When TaMoN2 (Pmm2) is calculated with PET-MAD-S 1.6 (machine-learned potential), the ΔEf is -0.89 eV atom⁻¹.
When Zn2SeS (P3m1) (-1% uniaxial strain along [11-20]) is calculated with hybrid DFT (HSE06), the calculated minimum direct band gap is 2.669 eV.
When GeSiO4 (Cmmm) (+3% uniaxial strain along [010], other dimensions held) is calculated with rigid-ion Morse (force field), the ΔE vs. the undeformed cell is 12.00 meV/atom and the uniaxial stress (tension positive) is 13.68 GPa.
When Al6P5N (P31m) (+2.4% biaxial strain in the (0001) plane) is calculated with DFT (PBE), the ΔE vs. the undeformed cell is 13.36 meV/atom and the half-trace of the in-plane stress tensor (compression negative) is 4.525 GPa.
We ran DFT (PBEsol) on Nb3C2 (P63/mmc) and found that its volume per atom is 13.1 Å³ per atom.
When C40 NbSi2 (ε_biax = -2.4% in the (0001) plane) is calculated with DFT (r2SCAN), the lattice parameter a is 4.678 Å, the cell parameter along the c axis is 6.630 Å, the density is 5.909 g/cm³, the average nearest-neighbor distance is 2.576 Å, the shortest Si–neighbor distance in the first coordination shell is 2.560 Å and the largest Si–ligand distance in the first coordination shell is 3.291 Å. In the lab, unstrained NbSi2 (C40, P6222) shows a = 4.8, c = 6.59 Å. In the lab, unstrained NbSi2 (hexagonal, P6222) shows a density of 5.7 g/cm³ (298 K).
When ordered Hf0.25Zr0.25Ti0.5Si (Pm) (ε_biax = +3.6% in the (001) plane) is calculated with DFT (PBEsol), the lattice parameter a is 5.303 Å, the b is 3.822 Å, the cell parameter along the c axis is 6.513 Å, the density is 6.011 g/cm³, the average nearest-neighbor distance is 2.577 Å and the shortest Hf–neighbor distance in the first coordination shell is 2.685 Å.
We ran PBE+D3 on Au4In3Sn (Pmm2) (under uniaxial strain of -3.6% in the [001] direction) and found that its D(E) averaged from about 0.2 eV below to about 0.2 eV above EF is 0.329 states/eV per atom.
We ran MACE-MPA-0 (machine-learned potential) on zinkosite (ZnSO4) and found that its ΔEf is -1.58 eV atom⁻¹. In the lab, it shows a formation enthalpy of -233.4 kcal/mol (291 K).
We ran PET-MAD-S 1.6 (machine-learned potential) on Ag6InBi (Pmm2) and found that its G_VRH is 18.30 GPa, its E_VRH is 50.72 GPa, its Poisson's ratio (Hill) is 0.386, its polycrystalline P-wave velocity is 3.090 km/s, its transverse sound velocity vt of the polycrystalline aggregate is 1.332 km/s and its Debye temperature ΘD from the average sound velocity is 166.3 K.
When Na2GeO3 (Cmc21) (15 GPa) is calculated with DFT (r2SCAN), the electron effective mass m* is 0.44 m_0.
We ran DFT (PBE) on GaScN2 (Cm) and found that its density is 4.504 g/cm³, its average nearest-neighbor distance is 2.011 Å, its lattice parameter a is 11.08 Å, its b is 3.334 Å, its cell parameter along the c axis is 5.788 Å and its β angle of the conventional unit cell is 100.2 deg.
When IrNiSi4 (P4/mmm) is calculated with PET-OMat-S (machine-learned potential), the incompressibility is 161 GPa.
We ran DFT (PBEsol) on TiW (Cmmm) and found that its volume per atom is 15.6 Å³ per atom.
When shandite-type Ni3Sn2S2 (R-3m) is calculated with DFT (PBE), the D(E) averaged from about 0.2 eV below to about 0.2 eV above EF is 0.499 states/eV per atom.
We ran PET-OMat-S (machine-learned potential) on ordered Sn0.5Si0.5O2 (Pmmm) (20 GPa) and found that its volume per atom is 9.6 Å³ per atom.